Simulation summary

Crystal, System, Functional, Electron affinity (EA) [eV]
AsPSr₂Zn, "(100) thin film, about 14 Å thick (on the ordered crystal's own axes), with N for the outermost P", HSE, 1.89